DFT results

When KTaO3 [Pm-3m] is calculated with G0W0 with the Bethe-Salpeter equation (from r2SCAN), the lowest zero-momentum exciton energy EX (G0W0/BSE) is 4.34 eV and the computed binding energy of the exciton associated with the optical gap is 0.24 eV.

We ran G0W0 with the Bethe-Salpeter equation (from r2SCAN) on SiPN₃ [P2₁] and found that its lowest zero-momentum exciton energy EX (G0W0/BSE) is 6.16 eV and its computed binding energy of the exciton associated with the optical gap is 0.65 eV.